Computed values

When a two-dimensional structure of molybdenum diselenide is calculated with PBE, the length of lattice vector a is 3.323 Å, the average distance from each atom to its closest neighbor is 2.543 Å, the thickness excluding van der Waals radii is 3.340 Å, the shortest Se–neighbor distance in the first coordination shell is 2.543 Å and the largest Se–ligand distance in the first coordination shell is 2.543 Å.
We ran PBEsol on tetragonal Fe3Pt [P4/mmm, #123] (on the lattice of Fe3Co) and found that its average distance from each atom to its closest neighbor is 2.425 Å and its average of the 8 shortest interatomic distances from the Pt site is 2.425 Å.
We ran rev-vdW-DF2 on hexagonal MoSe4Sn [P-6m2, #187] and found that its volume is 22.9 A^3/atom.
We ran SCAN on monoclinic ordered Hf0.5Ti0.5IrSi2 [Pm, #6] (-3% uniaxial strain along [010]) and found that its density of states N(E) averaged over approximately E_F ± 0.2 eV is 0.506 states/eV per atom.
We ran r²SCAN on trigonal HfN3TiV [P3m1, #156] and found that its volume is 10.0 A^3/atom.
We ran PBE on cubic CrFeLa2O6 [Fm-3m, #225] (remark: not the ground state) and found that its crystal density is 6.629 g/cm^3, its average distance from each atom to its closest neighbor is 2.109 Å, its length of lattice vector a is 7.844 Å and its average of the 6 shortest interatomic distances from the Cr site is 1.937 Å.
We ran HSE06 on trigonal LuO3Sc [P3m1, #156] and found that its calculated smallest valence-to-conduction band gap at the same k-point is 5.820 eV.
We ran PBEsol on trigonal Cl9K3Sb2 [P321, #150] (remark: without LO-TO splitting) and found that its ω_max(Γ) is 296 cm⁻¹.
We ran PBE on rhombohedral Fe3Ge2Mn3 [R-3m, #166] (remark: doubtful) and found that its net spin moment is 0.63 Bohr magnetons per atom.
We ran SevenNet-0 (machine-learned potential) on monoclinic GeN2OSi [P2_1, #4] (+3% biaxial strain in the (100) plane) and found that its volume is 13.8 A^3/atom.
When rhombohedral La2NiS6Zn [R-3, #148] (+3% biaxial strain in the (0001) plane) is calculated with LDA, the DOS at the Fermi level is 0.523 states/eV per atom.
We ran rSCAN on trigonal CoRh [P3m1, #156] (-1.2% biaxial strain in the (0001) plane) and found that its net spin moment is 1.16 Bohr magnetons per atom.
We ran PET-MAD-S 1.6 (machine-learned potential) on trigonal ordered WSe0.5Te1.5 [P3m1, #156] (remark: doubtful: it includes the strain energy of another functional's geometry) and found that its E_f is -0.18 eV/atom.
When orthorhombic ordered Ba0.5Sr0.5RuO3 [Imm2, #44] (-2.4% biaxial strain in the (001) plane) is calculated with PBE, the net spin moment is 0.38 Bohr magnetons per atom.
We ran PBEsol on hexagonal HINi [P6_3/mmc, #194] (remark: doubtful) and found that its density of states N(E) averaged over approximately E_F ± 0.2 eV is 0.466 states/eV per atom.
We ran PBE on Hf3CN2 [P6322] (+1.6% biaxial strain in the (0001) plane) and found that its density of states N(E) averaged over approximately E_F ± 0.4 eV is 0.285 states/eV per atom.
When HfZrO4 [P-4m2] (on the lattice of HfTiO4) is calculated with SCAN, the calculated smallest valence-to-conduction band gap at the same k-point is 5.058 eV.
When orthorhombic bismuth tantalate [Cmmm, #65] is calculated with PBEsol (remark: doubtful: it includes the strain energy of another functional's geometry), the E_f is -2.17 eV/atom.
When monoclinic ordered In0.25Al0.75N [Cm, #8] is calculated with PBEsol (remark: doubtful), the hole effective mass m_h* harmonically averaged over directions is 0.811 m_e.
When cubic ordered Al0.75Ga0.25N [Pm-3m, #221] is calculated with PBEsol, the lowest zone-centre optic mode frequency (negative when imaginary) is 226.6 cm⁻¹, the orientationally averaged electronic relative permittivity ε_r,∞ is 5.788, the isotropically averaged refractive index n(λ → ∞) is 2.406 and the extraordinary minus ordinary refractive index is 0.000.
When tetragonal Ag3Ca [I4/mmm, #139] is calculated with SCAN, the calculated bandgap is 0.00 eV.
When monoclinic HfSi4Ta2W [Pm, #6] is calculated with LAK (remark: doubtful: it includes the strain energy of another functional's geometry), the E_f is -0.33 eV/atom.
We ran PBEsol on rhombohedral ordered Cd0.5Zn0.5Se0.5Te0.5 [R3m, #160] (+0.5% uniaxial strain along [1-100]) (remark: without LO-TO splitting) and found that its ω_max(Γ) is 206 cm⁻¹.
We ran CHGNet 0.3.0 (machine-learned potential) on w-aluminum nitride and found that its second-order elastic constant C44 is 69.94 GPa, its Poisson's ratio from the Hill-averaged bulk and shear moduli is 0.354, its empirical-model Hv is 10.56 GPa, its longitudinal wave speed c_L in a polycrystal is 9.834 km/s, its transverse elastic wave velocity in the polycrystal is 4.673 km/s and its θ_D from the mean sound velocity is 712.0 K. As measured, it has a C44 of 124.6 GPa (single crystal, ultrasonic pulse-echo), a Poisson's ratio of 0.25 (ceramic, 298 K), a Knoop hardness of 1230 kgf/mm² (hexagonal, load 1 kgf), a longitudinal speed of sound of 11 km/s, a transverse speed of sound of 6.27 km/s (typical polycrystalline ceramic, density 3.23 g/cm3) and a Debye temperature of 1150 K (298 K).